Relaxed structures from a DFT study of these cases:
- an O vacancy with added H near the interface of amorphous Al2O3 on amorphous SiO2
- an O vacancy near the interface of amorphous Al2O3 on amorphous SiO2

They can include metastable forms and reference structures, such as a clean host or a free molecule. Learned potentials proposed many of the starting structures, and made any amorphous part.

A periodic cell (Al52HO147Si35, net moment 1 μB), relaxed in r2SCAN:
235
Lattice="11 0 0 0 11 0 0 0 24.3453" pbc="T T T"
Si 7.257 7.35 0.006
Al 2.439 8.394 0.029
Al 5.372 1.026 0.127
Si 9.058 5.215 0.07
Al 2.54 2.973 0.175
H 7.517 3.38 0.215
O 2.772 6.433 0.201
O 4.271 8.707 0.296
O 1.109 1.98 0.436
O 7.626 4.362 0.359
O 4.118 2.209 0.492
O 2.462 10.313 0.573
Al 0.982 0.223 0.741
Al 5.988 5.328 0.689
Al 10.549 2.809 0.836
O 8.144 8.296 1.141
O 9.334 1.658 1.157
Al 9.863 7.704 1.197
O 9.45 5.955 1.513
Al 3.874 9.959 1.617
O 5.136 0.207 1.733
O 1.997 8.096 1.741
O 2.742 3.782 1.802
O 5.721 4.048 1.99
Al 2.361 6.38 1.97
Al 4.303 3.026 2.126
O 10.902 3.505 2.416
O 0.619 10.866 2.484
Al 8.502 1.23 2.576
O 10.547 8.461 2.578
Al 7.421 9.018 2.706
O 7.487 10.786 2.736
O 1.091 5.55 2.808
Al 10.246 5.126 2.891
O 5.809 8.361 2.863
Al 1.258 9.202 2.893
Al 5.325 6.696 2.991
O 7.098 2.204 3.236
Al 1.521 3.739 3.164
O 3.081 9.928 3.197
Al 5.915 0.824 3.265
Al 6.979 4.023 3.312
O 3.566 6.481 3.34
O 4.45 2.102 3.63
O 8.661 4.413 3.594
Al 0.339 0.895 3.901
O 1.662 2.033 3.876
O 9.608 1.335 3.956
O 8.37 8.36 4.034
O 6.208 5.5 4.092
O 10.131 6.223 4.271
Al 10.182 7.959 4.3
O 2.656 4.137 4.504
O 0.957 8.546 4.527
Al 3.831 10.306 4.718
O 5.521 10.827 4.688
Al 2.982 5.791 4.918
Al 3.139 2.393 4.98
Al 9.103 5.175 5.312
Al 9.368 2.346 5.398
O 10.794 3.336 5.407
O 0.244 10.915 5.446
O 2.978 0.576 5.611
O 3.518 8.82 5.644
Al 7.863 8.215 5.747
Al 6.181 5.948 5.867
O 8.267 3.625 5.959
O 4.357 5.756 5.957
O 7.974 6.385 5.993
Al 1.825 8.35 6.005
O 7.954 10.038 6.075
Al 6.482 0.025 6.234
O 1.938 6.62 6.223
O 6.082 7.746 6.163
O 9.809 8.335 6.157
Al 9.676 10.419 6.421
Al 1.577 0.178 6.59
O 6.515 1.657 6.649
O 9.453 1.228 6.734
O 3.505 2.983 6.7
O 10.236 5.475 6.719
Al 4.695 8.521 6.906
Al 10.957 3.939 7.018
O 6.077 4.596 7.098
Al 7.087 3.158 7.172
Al 4.31 4.549 7.343
O 5.575 9.991 7.27
O 1.651 9.546 7.37
Al 9.766 6.91 7.608
O 1.23 1.477 7.704
O 1.517 4.246 7.693
Al 1.806 5.951 7.947
O 10.093 10.479 8.172
Al 10.47 1.316 8.33
Al 2.484 2.812 8.256
O 10.083 3.117 8.357
O 3.516 5.866 8.416
O 0.393 6.973 8.487
O 8.72 8.122 8.517
O 3.959 8.751 8.537
O 8.669 5.698 8.765
O 7.348 3.285 8.977
O 4.231 3.591 9.003
Al 2.395 9.398 9.027
Al 5.679 9.61 9.012
Al 8.906 9.716 9.22
O 7.294 10.397 9.327
Al 8.959 4.053 9.357
Al 7.713 7.01 9.433
O 6.184 7.923 9.649
O 5.024 0.118 9.726
O 1.88 2.745 9.942
Al 5.812 3.648 9.85
O 2.393 10.874 9.975
O 10.796 1.044 10.173
Al 3.69 5.333 10.186
O 1.694 5.472 10.172
Al 0.625 6.905 10.263
O 1.861 8.22 10.319
O 5.586 5.284 10.433
Al 6.638 0.647 10.524
Al 1.546 1.254 10.818
O 9.498 9.871 10.83
O 8.262 1.228 10.939
O 9.77 4.165 10.902
O 5.885 2.4 11.118
Al 3.994 10.837 11.118
Si 9.622 0.417 11.208
O 7.747 6.751 11.166
O 3.971 6.874 11.161
O 10.279 7.272 11.219
Al 1.453 3.971 11.278
Al 5.83 6.972 11.258
Si 2.894 7.993 11.64
O 3.271 4.162 11.689
O 3.648 9.337 11.894
O 5.786 10.911 11.954
O 3.064 1.009 12.058
O 0.904 2.376 12.196
O 7.563 3.98 12.227
Si 9.017 7.083 12.18
Si 9.144 4.293 12.397
Si 6.407 2.961 12.608
O 0.867 4.965 12.621
O 10.164 0.619 12.72
O 1.952 7.388 12.787
O 5.989 7.758 12.832
O 9.221 5.751 13.07
O 8.554 8.263 13.174
Si 10.753 2.011 13.321
O 5.276 3.87 13.328
Si 3.67 4.032 13.284
O 9.689 3.192 13.413
Si 6.061 0.245 13.515
O 6.827 1.692 13.525
Si 1.614 5.991 13.584
Si 3.205 1.115 13.695
Si 7.06 8.413 13.839
O 3.074 2.698 14.009
O 3.052 5.322 14.046
O 4.615 0.508 14.189
O 6.853 10.018 14.156
O 2.08 0.203 14.399
O 0.679 6.406 14.811
O 0.139 1.767 14.861
O 7.053 7.723 15.302
Si 1.05 0.645 15.573
O 0.201 10.42 16.145
Si 0.005 6.525 16.255
O 9.815 5.453 16.502
O 10.387 8.007 16.477
O 1.902 1.313 16.75
Si 6.878 7.825 16.9
O 1.151 6.254 17.349
O 5.431 7.195 17.269
O 7.066 9.41 17.349
Si 10.695 9.376 17.272
O 8.168 1.185 17.619
O 7.854 6.765 17.639
O 1.603 3.688 17.725
Si 8.873 5.532 17.826
O 3.168 8.142 17.839
O 8.21 4.029 17.981
Si 1.844 2.152 18.11
O 9.433 9.962 18.072
Si 7.956 10.586 18.099
Si 1.858 5.175 18.3
O 3.439 5.552 18.277
Si 4.22 6.989 18.286
O 0.766 9.091 18.43
Si 8.031 2.528 18.598
O 3.252 2.004 18.899
Si 2.282 8.963 18.899
O 2.905 10.432 19.004
O 0.715 1.489 19.1
O 9.777 6.023 19.09
O 6.538 2.309 19.223
O 7.28 10.785 19.573
O 1.157 5.206 19.77
O 4.696 7.204 19.834
Si 3.355 0.703 19.866
O 9.079 2.434 19.857
Si 6.356 0.991 20.169
O 4.851 0.483 20.315
O 2.368 8.175 20.311
Si 10.724 5.698 20.372
Si 0.749 1.217 20.718
O 2.304 0.904 21.102
Si 3.675 7.559 21.057
O 10.754 0.063 21.234
Si 9.694 3.059 21.234
O 9.797 4.644 21.182
O 0.219 2.551 21.449
O 0.076 6.786 21.486
O 6.72 1.421 21.653
O 3.341 6.26 21.947
O 4.382 8.674 21.985
O 9.957 8.883 22.287
O 8.8 2.635 22.512
Si 10.057 10.454 22.584
Si 0.159 7.863 22.678
O 8.563 0.031 22.829
Si 7.775 1.428 22.848
O 1.645 8.474 22.85
O 2.467 4.122 23.273
Si 3.373 5.444 23.341
Si 5.146 9.178 23.294
O 5.206 10.759 23.346
O 6.595 8.458 23.376
O 8.475 6.482 23.566
O 4.872 5.053 23.767
O 10.881 10.653 23.934
O 10.212 4.179 24.135
O 6.918 1.789 24.188
O 10.871 7.377 24.202

A periodic cell (Al52HO147Si35, net moment 1 μB), relaxed in r2SCAN:
235
Lattice="11 0 0 0 11 0 0 0 24.3453" pbc="T T T"
Al 2.421 2.909 0.035
Al 2.375 8.523 0.026
O 4.057 2.217 0.138
Si 7.086 7.421 0.127
O 0.931 1.976 0.215
O 2.807 6.524 0.236
O 4.195 8.897 0.311
Si 8.748 5.221 0.45
O 2.3 10.441 0.556
Al 0.72 0.268 0.727
Al 10.447 2.794 0.839
Al 5.758 5.416 0.813
O 9.51 1.412 1.212
O 7.391 4.62 1.219
Al 9.836 7.78 1.198
O 8.088 8.336 1.183
Al 3.753 10.207 1.541
O 9.509 6.067 1.649
O 4.982 0.567 1.685
O 1.917 8.183 1.723
O 2.632 3.316 1.778
Al 4.149 2.461 1.982
Al 2.345 6.506 1.978
O 5.227 3.966 2.136
O 10.894 3.478 2.412
O 0.571 10.928 2.512
Al 8.486 1.233 2.557
O 10.521 8.534 2.589
O 1.179 5.479 2.732
O 7.403 10.837 2.726
H 4.707 4.401 2.835
Al 7.418 9.066 2.752
Al 10.331 5.136 2.929
O 5.8 8.463 2.909
Al 1.222 9.286 2.897
Al 7.138 4.14 3.008
Al 5.297 6.826 2.995
O 7.086 2.3 3.061
Al 1.539 3.65 3.135
O 3.084 10.029 3.158
Al 5.931 0.899 3.306
O 3.541 6.562 3.351
O 4.397 1.973 3.692
O 8.754 4.419 3.656
Al 0.27 0.919 3.943
O 6.24 5.54 3.937
O 9.529 1.344 3.998
O 1.616 2.014 3.99
O 8.387 8.383 4.044
O 10.253 6.233 4.31
Al 10.201 7.972 4.308
O 2.715 4.12 4.428
O 0.981 8.575 4.515
Al 3.854 10.341 4.698
O 5.56 10.826 4.689
Al 2.976 5.775 4.895
Al 3.134 2.374 5.008
Al 9.164 5.171 5.324
Al 9.354 2.365 5.441
O 10.792 3.348 5.431
O 0.224 10.911 5.464
O 3.551 8.835 5.608
O 2.996 0.559 5.652
Al 6.209 5.92 5.778
Al 7.878 8.203 5.752
O 4.385 5.721 5.882
O 7.987 6.371 5.92
O 8.313 3.655 6.03
Al 1.865 8.357 5.982
O 6.093 7.723 6.137
O 7.974 10.03 6.086
Al 6.51 0.024 6.234
O 1.965 6.623 6.205
O 9.822 8.324 6.171
Al 9.683 10.423 6.447
Al 1.576 0.173 6.595
O 6.547 1.667 6.606
O 3.511 2.997 6.699
O 10.266 5.493 6.749
O 9.46 1.232 6.768
Al 4.721 8.527 6.882
Al 10.964 3.945 7.043
O 6.093 4.606 7.063
Al 7.092 3.17 7.17
Al 4.334 4.562 7.318
O 5.613 9.982 7.267
O 1.669 9.534 7.358
Al 9.809 6.934 7.627
O 1.241 1.48 7.706
O 1.534 4.255 7.692
Al 1.828 5.96 7.938
O 10.12 10.475 8.191
Al 10.487 1.32 8.346
Al 2.498 2.82 8.252
O 10.108 3.121 8.385
O 3.546 5.883 8.383
O 0.43 6.991 8.496
O 8.745 8.128 8.532
O 3.981 8.753 8.515
O 8.678 5.704 8.76
O 7.351 3.289 8.974
O 4.252 3.613 8.996
Al 2.418 9.397 9.014
Al 5.703 9.609 9.008
Al 8.931 9.718 9.241
O 7.318 10.4 9.329
Al 8.963 4.06 9.356
Al 7.728 7.012 9.433
O 5.051 0.124 9.714
O 6.203 7.929 9.654
O 1.906 2.749 9.937
Al 5.826 3.652 9.856
O 2.417 10.874 9.961
O 10.822 1.043 10.184
Al 3.72 5.344 10.164
O 1.733 5.478 10.158
Al 0.658 6.91 10.273
O 1.891 8.228 10.318
O 5.614 5.293 10.428
Al 6.664 0.652 10.522
Al 1.573 1.256 10.812
O 8.286 1.239 10.937
O 9.772 4.179 10.902
O 9.514 9.88 10.853
O 5.905 2.404 11.122
Al 4.019 10.842 11.103
Si 9.644 0.428 11.221
O 7.771 6.765 11.168
O 3.998 6.881 11.15
O 10.307 7.281 11.224
Al 1.491 3.976 11.271
Al 5.855 6.977 11.264
Si 2.926 8.001 11.635
O 3.303 4.167 11.682
O 3.682 9.345 11.887
O 5.811 10.911 11.947
O 3.091 1.018 12.037
O 0.931 2.388 12.19
O 7.58 3.984 12.243
Si 9.041 7.094 12.183
Si 9.16 4.304 12.4
Si 6.427 2.96 12.615
O 0.895 4.983 12.601
O 10.184 0.638 12.732
O 1.987 7.397 12.782
O 6.009 7.748 12.845
O 9.243 5.762 13.073
O 8.572 8.266 13.185
Si 10.784 2.031 13.321
O 5.296 3.867 13.336
Si 3.692 4.031 13.279
O 9.72 3.211 13.416
Si 6.076 0.241 13.512
O 6.844 1.687 13.527
Si 1.643 5.998 13.574
Si 3.22 1.113 13.674
Si 7.077 8.41 13.852
O 3.09 2.695 13.997
O 3.074 5.321 14.041
O 4.625 0.504 14.176
O 6.862 10.014 14.16
O 2.082 0.193 14.346
O 0.708 6.416 14.799
O 0.184 1.794 14.859
O 7.069 7.728 15.32
Si 1.074 0.635 15.541
O 0.189 10.43 16.103
Si 0.052 6.512 16.252
O 9.845 5.456 16.481
O 10.459 7.998 16.503
O 1.972 1.257 16.711
Si 6.907 7.813 16.923
O 1.196 6.184 17.329
O 5.471 7.165 17.304
Si 10.735 9.393 17.26
O 7.089 9.395 17.384
O 8.2 1.164 17.592
O 7.9 6.758 17.644
O 1.631 3.615 17.729
Si 8.916 5.519 17.815
O 3.169 8.057 17.82
O 8.261 4.013 17.949
Si 1.894 2.074 18.086
O 9.467 9.946 18.073
Si 7.992 10.579 18.11
Si 1.897 5.108 18.288
O 3.482 5.482 18.269
Si 4.24 6.931 18.291
O 0.842 9.181 18.398
Si 8.083 2.514 18.564
O 3.299 1.948 18.883
Si 2.341 8.944 18.87
O 0.779 1.347 19.045
O 3.094 10.353 18.974
O 9.824 5.986 19.083
O 6.587 2.321 19.19
O 7.338 10.812 19.592
Si 3.437 0.648 19.848
O 9.141 2.395 19.812
O 1.201 5.159 19.756
O 4.677 7.173 19.849
Si 6.422 1.034 20.176
O 2.354 8.169 20.294
O 4.924 0.518 20.357
Si 10.765 5.637 20.365
Si 0.812 1.144 20.675
O 2.355 0.791 21.065
Si 3.644 7.544 21.056
Si 9.8 2.99 21.184
O 9.838 4.578 21.165
O 10.775 0.073 21.269
O 0.359 2.553 21.308
O 0.129 6.705 21.489
O 6.792 1.541 21.641
O 3.311 6.257 21.959
O 4.33 8.664 21.997
O 9.948 8.819 22.112
O 9.032 2.451 22.493
Si 10.008 10.365 22.528
Si 0.121 7.825 22.639
O 8.503 10.921 22.734
Si 7.86 1.394 22.83
O 1.598 8.456 22.849
O 5.18 10.801 23.243
O 2.311 4.243 23.34
Si 5.093 9.228 23.274
Si 3.318 5.487 23.375
O 6.531 8.504 23.412
O 4.812 5.036 23.787
O 8.185 6.363 23.781
O 10.751 10.444 23.944
O 10.729 7.394 24.148
Al 5.407 1.138 24.244
O 7.024 1.708 24.178
O 9.745 4.112 24.318

A periodic cell (Al52HO147Si35, charge -1), relaxed in r2SCAN:
235
Lattice="11 0 0 0 11 0 0 0 24.3453" pbc="T T T"
Al 2.407 8.431 0.041
Al 5.429 0.843 0.134
O 2.591 6.326 0.114
Si 7.181 7.08 0.127
Al 2.644 2.842 0.166
Si 9.123 5.003 0.268
O 4.25 8.524 0.266
O 1.209 1.896 0.425
O 4.271 2.164 0.428
O 2.55 10.216 0.639
Al 1.045 0.149 0.746
Al 10.629 2.726 0.826
O 8.063 4.041 0.97
O 9.61 1.38 1.121
Al 5.391 5.669 1.097
Al 9.843 7.682 1.221
O 8.056 8.094 1.215
O 9.71 5.939 1.527
O 5.14 0.121 1.743
O 1.969 8.018 1.724
Al 4.05 9.705 1.746
O 2.833 3.651 1.772
O 5.703 4.12 1.986
Al 2.514 6.352 2.035
Al 4.417 2.949 2.124
O 10.956 3.427 2.426
Al 8.6 1.038 2.451
O 0.667 10.816 2.489
Al 7.398 3.814 2.552
O 10.508 8.485 2.59
O 5.534 8.606 2.705
Al 7.314 8.921 2.701
O 7.527 10.659 2.705
O 1.205 5.452 2.809
O 7.184 2.081 2.925
Al 10.369 5.086 2.929
Al 1.286 9.151 2.911
Al 1.61 3.667 3.129
Al 5.984 0.752 3.215
Al 4.973 6.96 3.169
O 3.077 9.85 3.242
O 4.534 2.032 3.628
O 8.697 4.39 3.61
O 3.284 6.795 3.685
Al 0.369 0.884 3.879
O 9.611 1.283 3.918
O 1.738 1.979 3.861
O 8.265 8.31 4.048
O 6.129 6.05 4.067
O 10.151 6.216 4.274
Al 10.139 7.956 4.293
O 2.74 4.101 4.484
O 0.919 8.53 4.547
Al 3.848 10.301 4.729
O 5.557 10.792 4.676
Al 3.205 2.366 4.975
Al 2.896 5.753 5.037
Al 9.03 5.189 5.27
Al 9.395 2.324 5.353
O 10.885 3.217 5.411
O 0.262 10.913 5.441
O 3.018 0.572 5.639
O 3.518 8.841 5.698
Al 6.125 6.011 5.822
Al 7.832 8.215 5.781
O 8.35 3.612 5.993
O 4.311 5.747 6.022
O 7.971 6.397 6.043
Al 1.824 8.329 5.998
O 9.777 8.347 6.141
O 7.939 10.037 6.1
Al 6.477 0.033 6.235
O 1.884 6.613 6.315
O 6.089 7.77 6.333
Al 9.678 10.403 6.404
Al 1.591 0.168 6.579
O 6.518 1.673 6.613
O 9.455 1.209 6.711
O 3.514 2.973 6.723
O 10.216 5.442 6.682
Al 10.939 3.915 6.984
Al 4.677 8.559 6.964
Al 7.098 3.174 7.127
O 6.089 4.605 7.059
O 5.534 10.055 7.298
Al 4.328 4.545 7.365
O 1.643 9.535 7.377
Al 9.71 6.866 7.572
O 1.237 1.446 7.719
O 1.493 4.23 7.693
Al 1.771 5.927 8.014
Al 2.461 2.8 8.234
O 10.083 10.469 8.167
Al 10.461 1.302 8.299
O 10.09 3.101 8.359
O 3.496 5.858 8.456
O 0.324 6.941 8.506
O 8.697 8.114 8.509
O 3.958 8.779 8.596
O 8.645 5.69 8.766
O 7.346 3.275 8.959
O 4.251 3.606 9.029
Al 2.372 9.402 9.029
Al 5.672 9.639 9.029
Al 8.892 9.708 9.205
Al 8.954 4.043 9.332
O 7.287 10.412 9.342
Al 7.687 7.008 9.423
O 6.175 7.946 9.68
O 5.017 0.145 9.75
Al 5.835 3.654 9.848
O 1.887 2.747 9.938
O 2.377 10.867 9.995
O 10.784 1.042 10.166
Al 3.708 5.317 10.19
O 1.66 5.472 10.168
Al 0.587 6.908 10.261
O 1.844 8.209 10.316
O 5.604 5.291 10.449
Al 6.631 0.66 10.54
Al 1.529 1.257 10.802
O 9.484 9.87 10.82
O 9.731 4.17 10.898
O 8.252 1.232 10.97
O 5.886 2.415 11.132
Al 3.974 10.835 11.121
Si 9.615 0.413 11.2
O 7.746 6.765 11.166
O 3.964 6.863 11.176
Al 1.443 3.974 11.263
Al 5.825 6.986 11.264
O 10.285 7.293 11.261
Si 2.881 7.985 11.631
O 3.255 4.169 11.698
O 3.635 9.33 11.895
O 5.776 10.916 11.971
O 3.058 1.014 12.065
O 0.893 2.381 12.184
Si 9.005 7.093 12.187
O 7.538 4.003 12.268
Si 9.123 4.303 12.396
Si 6.386 2.974 12.625
O 0.847 4.961 12.612
O 10.166 0.613 12.713
O 1.944 7.388 12.789
O 5.984 7.765 12.847
O 9.206 5.758 13.078
O 8.549 8.278 13.18
Si 10.741 2.015 13.304
O 5.247 3.873 13.348
Si 3.642 4.035 13.293
O 9.676 3.194 13.402
Si 6.047 0.256 13.528
O 6.805 1.706 13.547
Si 1.583 5.993 13.573
Si 3.193 1.117 13.697
Si 7.058 8.429 13.842
O 3.049 2.698 14.019
O 3.012 5.319 14.06
O 4.6 0.514 14.206
O 6.842 10.03 14.173
O 2.069 0.203 14.4
O 0.128 1.779 14.847
O 0.624 6.415 14.784
O 7.073 7.74 15.307
Si 1.027 0.65 15.559
O 0.174 10.417 16.108
Si 10.951 6.547 16.225
O 10.317 8.023 16.443
O 9.777 5.462 16.503
O 1.858 1.301 16.758
Si 6.873 7.853 16.898
O 5.407 7.26 17.234
Si 10.668 9.382 17.241
O 1.116 6.316 17.309
O 7.066 9.433 17.358
O 8.142 1.212 17.643
O 1.712 3.752 17.584
O 7.807 6.764 17.65
Si 8.855 5.555 17.844
O 3.204 8.294 17.86
O 8.221 4.044 18.049
Si 1.905 2.233 18.055
O 9.434 9.996 18.058
Si 7.954 10.609 18.114
Si 1.845 5.226 18.228
O 3.408 5.654 18.215
Si 4.202 7.076 18.259
O 0.746 9.07 18.38
Si 8.037 2.534 18.655
O 3.343 2.021 18.778
Si 2.237 9.018 18.927
O 0.782 1.752 19.134
O 9.779 6.107 19.065
O 2.736 10.515 19.161
O 6.556 2.32 19.311
O 7.307 10.784 19.599
O 1.119 5.166 19.686
O 4.676 7.198 19.813
Si 3.381 0.805 19.859
O 9.088 2.387 19.9
Si 6.38 0.972 20.224
O 4.868 0.459 20.255
Si 10.709 5.695 20.337
O 2.329 8.137 20.282
Si 0.84 1.403 20.734
Si 3.628 7.508 21.027
O 0.008 0.093 21.117
O 2.422 1.23 21.109
O 9.729 4.655 21.083
Si 9.628 3.085 21.284
O 0.112 6.711 21.495
O 0.146 2.59 21.568
O 6.691 1.338 21.734
O 3.266 6.138 21.827
O 4.387 8.539 21.983
O 10.089 8.947 22.015
Si 10.252 10.488 22.439
O 8.652 2.752 22.521
Si 0.159 7.884 22.608
O 8.792 0.137 22.65
O 1.688 8.373 22.82
Si 7.824 1.397 22.888
O 2.533 3.942 23.193
H 5.315 4.568 23.217
Si 3.125 5.409 23.249
Si 5.172 8.981 23.309
O 6.571 8.161 23.4
O 5.269 10.557 23.358
O 8.34 6.146 23.723
O 4.762 5.145 23.759
O 0.084 10.582 23.792
O 10.355 4.109 24.113
O 10.691 7.562 24.107
O 7.026 1.466 24.27

A periodic cell (Al52HO147Si35, charge -1), relaxed in r2SCAN:
235
Lattice="11 0 0 0 11 0 0 0 24.3453" pbc="T T T"
Al 2.382 8.344 0.03
Al 5.41 0.869 0.126
O 2.528 6.359 0.109
Si 7.186 7.09 0.084
Al 2.643 2.89 0.164
Si 9.123 5.018 0.235
O 4.23 8.526 0.264
O 1.221 1.909 0.465
O 4.244 2.163 0.479
O 2.517 10.196 0.638
Al 1.04 0.154 0.728
Al 10.633 2.73 0.817
O 8.05 4.05 0.914
Al 5.423 5.597 0.949
O 9.61 1.387 1.131
Al 9.836 7.688 1.21
O 8.06 8.111 1.2
O 9.687 5.946 1.523
O 5.136 0.114 1.739
O 1.936 8.006 1.743
Al 3.992 9.744 1.688
O 2.817 3.687 1.805
Al 2.438 6.315 1.978
Al 4.402 2.974 2.132
O 5.706 4.14 2.057
Al 8.601 1.016 2.443
O 10.911 3.42 2.443
Al 7.404 3.755 2.477
O 0.643 10.797 2.481
O 10.472 8.471 2.618
O 5.543 8.604 2.699
Al 7.307 8.923 2.667
O 7.536 10.645 2.726
O 1.163 5.443 2.827
O 7.186 2.054 2.914
Al 10.337 5.083 2.914
Al 1.266 9.139 2.909
Al 4.9 6.969 2.956
Al 1.573 3.657 3.138
Al 5.972 0.74 3.199
O 3.066 9.837 3.231
O 4.516 2.03 3.632
O 8.601 4.45 3.587
O 3.294 6.732 3.644
H 7.028 6.406 3.834
Al 0.348 0.854 3.862
O 9.597 1.27 3.929
O 1.697 1.965 3.884
O 8.191 8.212 4.035
O 6.121 6.17 4.089
O 10.149 6.178 4.294
Al 10.139 7.913 4.3
O 2.69 4.071 4.511
O 0.916 8.507 4.558
Al 3.851 10.281 4.706
O 5.554 10.789 4.674
Al 3.19 2.341 4.966
Al 2.894 5.725 5.012
Al 9.056 5.134 5.287
Al 9.377 2.31 5.356
O 10.809 3.296 5.388
O 0.243 10.892 5.441
O 3.01 0.541 5.628
O 3.544 8.818 5.69
Al 7.832 8.191 5.796
Al 6.118 5.995 5.938
O 8.316 3.588 5.986
O 4.347 5.648 5.952
O 7.922 6.337 5.964
Al 1.85 8.31 5.991
O 9.744 8.301 6.141
O 7.941 10.023 6.074
Al 6.477 0.027 6.222
O 1.922 6.595 6.318
O 6.097 7.735 6.431
Al 9.67 10.411 6.402
Al 1.584 0.147 6.568
O 6.516 1.657 6.634
O 9.455 1.21 6.72
O 3.517 2.934 6.73
O 10.196 5.45 6.719
Al 10.94 3.925 6.989
Al 4.679 8.577 6.984
O 6.093 4.591 7.128
Al 7.101 3.151 7.153
O 5.552 10.056 7.304
Al 4.321 4.498 7.362
O 1.654 9.517 7.371
Al 9.751 6.88 7.618
O 1.229 1.436 7.701
O 1.504 4.221 7.682
Al 1.797 5.915 8.027
Al 2.454 2.776 8.231
O 10.085 10.46 8.162
Al 10.466 1.298 8.306
O 10.095 3.101 8.357
O 3.532 5.849 8.426
O 0.355 6.946 8.516
O 8.707 8.114 8.521
O 3.965 8.789 8.608
O 8.642 5.694 8.77
O 7.363 3.258 8.976
O 4.254 3.596 9.039
Al 2.375 9.403 9.033
Al 5.686 9.646 9.04
Al 8.902 9.709 9.217
Al 8.962 4.045 9.338
O 7.301 10.418 9.349
Al 7.689 7.01 9.436
O 6.184 7.955 9.694
O 5.029 0.153 9.752
O 1.886 2.738 9.931
Al 5.845 3.652 9.852
O 2.384 10.871 9.991
O 1.69 5.468 10.136
O 10.791 1.04 10.165
Al 3.731 5.312 10.178
Al 0.611 6.902 10.278
O 1.857 8.209 10.321
O 5.62 5.293 10.441
Al 6.642 0.668 10.549
Al 1.538 1.254 10.813
O 9.501 9.87 10.827
O 9.746 4.174 10.896
O 8.265 1.231 10.982
O 5.896 2.416 11.137
Al 3.989 10.84 11.125
Si 9.627 0.414 11.209
O 7.752 6.763 11.175
O 3.974 6.858 11.171
Al 1.462 3.972 11.256
Al 5.835 6.988 11.277
O 10.288 7.289 11.251
Si 2.899 7.985 11.634
O 3.268 4.166 11.689
O 3.657 9.328 11.887
O 5.785 10.921 11.974
O 3.059 1.007 12.068
O 0.905 2.389 12.184
Si 9.016 7.093 12.192
O 7.553 4 12.263
Si 9.137 4.303 12.396
Si 6.398 2.977 12.63
O 0.859 4.985 12.579
O 10.191 0.614 12.716
O 1.956 7.395 12.789
O 5.993 7.765 12.856
O 9.221 5.758 13.078
O 8.557 8.279 13.181
Si 10.758 2.018 13.312
O 5.26 3.885 13.342
Si 3.653 4.036 13.289
O 9.692 3.194 13.399
Si 6.056 0.256 13.534
O 6.811 1.709 13.552
Si 1.588 5.997 13.571
Si 3.198 1.114 13.703
Si 7.068 8.428 13.855
O 3.064 2.699 14.012
O 3.017 5.318 14.048
O 4.607 0.51 14.206
O 6.855 10.032 14.171
O 2.072 0.206 14.404
O 0.624 6.403 14.777
O 0.143 1.785 14.852
O 7.084 7.742 15.316
Si 1.035 0.651 15.575
O 0.175 10.422 16.114
Si 10.959 6.542 16.229
O 10.332 8.022 16.433
O 9.783 5.459 16.502
O 1.873 1.306 16.762
Si 6.882 7.849 16.913
O 5.419 7.249 17.239
Si 10.676 9.377 17.247
O 1.128 6.306 17.303
O 7.073 9.431 17.367
O 8.156 1.204 17.65
O 1.709 3.747 17.595
O 7.825 6.762 17.653
Si 8.863 5.545 17.849
O 3.215 8.279 17.853
O 8.225 4.035 18.042
Si 1.906 2.229 18.071
O 9.44 9.984 18.064
Si 7.963 10.605 18.129
Si 1.857 5.223 18.235
O 3.42 5.642 18.204
Si 4.213 7.064 18.268
O 0.76 9.058 18.375
Si 8.038 2.53 18.661
O 3.338 2.018 18.799
Si 2.253 9.004 18.925
O 0.773 1.736 19.133
O 9.789 6.087 19.07
O 2.748 10.507 19.134
O 6.554 2.31 19.302
O 7.314 10.785 19.61
O 1.134 5.176 19.692
O 4.681 7.185 19.819
Si 3.379 0.787 19.864
O 9.083 2.391 19.909
Si 6.376 0.973 20.23
O 4.868 0.445 20.254
Si 10.724 5.694 20.348
O 2.341 8.129 20.276
Si 0.826 1.372 20.732
Si 3.632 7.489 21.042
O 10.973 0.069 21.095
O 2.405 1.182 21.11
O 9.759 4.646 21.101
Si 9.633 3.078 21.295
O 0.099 6.732 21.491
O 0.143 2.557 21.576
O 6.678 1.346 21.739
O 3.241 6.161 21.861
O 4.389 8.556 21.968
O 10.051 8.941 22.052
Si 10.222 10.491 22.433
O 8.661 2.748 22.535
O 8.763 0.138 22.649
Si 0.16 7.898 22.609
O 1.674 8.427 22.803
Si 7.808 1.408 22.891
O 2.463 3.992 23.226
Si 3.234 5.397 23.294
Si 5.151 8.994 23.304
O 6.571 8.21 23.404
O 5.222 10.575 23.37
O 8.385 6.19 23.697
O 4.74 5.123 23.79
O 0.062 10.63 23.778
O 10.364 4.121 24.121
O 10.736 7.58 24.13
O 7.022 1.456 24.285
